Crystal; Method; Remark; Result
TiGa3 on BAs(001); r²SCAN; -; interface energy E_int 1.11 J/m²
Sb(0001)/ZrSi(210); r2SCAN+rVV10; -; "interfacial cleavage energy 1.02 J/m²; effective work of adhesion min(W_sep, 2γ_metal) 0.60 J/m²; contact angle θ 0 degrees; interface distance d_int 2.31 Å"
Al0.6875In0.3125As/In0.75Al0.25As0.75P0.25 interface, coherently strained to (110)-oriented InP; HSE06 + SOC; -; "conduction-band edge of In0.75Al0.25As0.75P0.25 above that of Al0.6875In0.3125As -0.378 eV; valence-band edge of Al0.6875In0.3125As above that of In0.75Al0.25As0.75P0.25 -0.128 eV; theoretical band gap of Al0.6875In0.3125As 1.633 eV; theoretical band gap of In0.75Al0.25As0.75P0.25 1.126 eV"
V3Sb(111) [Pm-3n] on top of La2O2S(0001) [P-3m1]; r2SCAN+rVV10; this method failed a lab check: work of separation; work of separation (WoS) 2.56 J/m²
TiN(100) [Fm-3m] on top of InN(11-20) [P6_3mc]; r2SCAN+rVV10; this method failed a lab check: work of separation; work of separation (WoS) 2.12 J/m²
Nb3Ta deposited on ZrO2; r²SCAN; a learned potential made the glass; "separated-electrode WF 3.914 eV; unrelaxed work of adhesion 3.391 J/m²"
Nb3Si(100) [P4_2/n] on top of AlGaN2(100) [Pmc2_1] [wurtzite (11-20)]; r2SCAN+rVV10; -; "shortest nearest-neighbour distance across the interface 1.99 Å; interface dipole potential step ΔV -0.94 eV"
film of La5Si3 on Si(001), with interfacial Sn; r²SCAN; -; interface energy E_int -0.03 J/m²
C-doped Mo at 500 K; r²SCAN; -; "free energy change per solute atom on segregation from the bulk to grain boundaries -2.247 eV; GB segregation energy at the energetically preferred site -2.839 eV; solute-induced volume change ΔV per solute atom 8.510 Å3"
monolayer MoSe2 on Sc(0001); r2SCAN+rVV10 with HSE06 band edges; this method failed a lab check: a barrier's change between two contacts, against spectra; "Schottky barrier Φn 0.573 eV; Schottky barrier Φp 1.233 eV"
Bi4Se3(0001) [R-3m] on top of SmSF(001) [P4/nmm]; r2SCAN+rVV10; -; "shortest nearest-neighbour distance across the interface 3.39 Å; interface dipole potential step ΔV -0.57 eV"
crystalline Ti3HfN4 deposited on Al2O3, interfacial oxygen 7 nm⁻²; r2SCAN with HSE06 band edges; "a learned potential made the glass; doubtful"; Schottky barrier Φp 2.495 eV
bilayer VNi2Te3; r2SCAN+rVV10; this method failed a lab check: work of separation; reversible work of separation per unit interface area 0.353 J/m²
TmMg(100) [Pm-3m] on top of NdB3O6(10-1) [C2/c]; r2SCAN+rVV10; this method failed a lab check: work of separation; work of separation (WoS) 1.07 J/m²
ZrNi3(0001) [P6_3/mmc] on top of LuMg(111) [Pm-3m]; r2SCAN+rVV10; -; "work of separation (WoS) 3.68 J/m²; shortest nearest-neighbour distance across the interface 2.58 Å; ΔΦ (ZrNi3 relative to LuMg) 1.76 eV"
FePt(101) [P4/mmm] on top of MoS2(0001) [P6_3/mmc]; r2SCAN+rVV10; -; "shortest nearest-neighbour distance across the interface 2.36 Å; interface dipole potential step ΔV 0.08 eV"
Pnma YF3(010) on Fm-3m TiN(100); r2SCAN+rVV10; "an idealized interface; this method failed its lab check"; "inverse interface capacitance (electronic response only) 1.2 m²/F; interface contribution to EOT (frozen ions) 0.4 Å"
NbPd3(112) [I4/mmm] on top of AlN(11-20) [P6_3mc]; r2SCAN+rVV10; this method failed a lab check: work of separation; work of separation (WoS) 2.93 J/m²
ZnSe0.9375Te0.0625/Si0.125Ge0.875 on GaAs(110); HSE06 + SOC; -; "valence-band edge of ZnSe0.9375Te0.0625 above that of Si0.125Ge0.875 -1.334 eV; theoretical band gap of ZnSe0.9375Te0.0625 2.186 eV; theoretical band gap of Si0.125Ge0.875 0.764 eV"
Mg3P2(100) [Ia-3]/SnO(001) [P4/nmm] interface; r2SCAN+rVV10 with HSE06 band edges; -; "valence-band edge of Mg3P2 above that of SnO -0.95 eV; conduction-band edge of Mg3P2 above that of SnO 1.03 eV"
BaTiO3(010) [Amm2] on top of AgGaS2(101) [I-42d]; r2SCAN+rVV10; -; "work of separation (WoS) 0.80 J/m²; shortest nearest-neighbour distance across the interface 1.85 Å; interface dipole potential step ΔV -1.09 eV"
film of InBi on AlGaN2(0001); r2SCAN with HSE06 band edges; this method failed its lab check; "Schottky barrier Φn 1.51 eV; Schottky barrier Φp 2.68 eV"
F-43m CdTe(110) on P-43m Cu3TaSe4(110); r2SCAN+rVV10; -; "work of separation (WoS) 0.53 J/m²; shortest nearest-neighbour distance across the interface 2.46 Å; interface dipole potential step ΔV 0.22 eV"
Ta2N(0001) [P-31m] on top of SiC2N4(111) [Pn-3m]; r2SCAN+rVV10; -; shortest nearest-neighbour distance across the interface 2.00 Å